Computed values

Within r²SCAN, the (001) surface of WCr (P4/nmm) (6.0 Å film) is found to have a density of states within about 0.2 eV of the Fermi level of 1.139 states/eV per atom.